Calculated properties

Compound  Symmetry  Functional  Enthalpy of mixing ΔH_mix from the Cmc21 end members SrCaZnAs2 and SrCaZnBi2 [meV/atom]
Sr2Ca2Zn2BiAs3  Cm  BEEF-vdW  14.53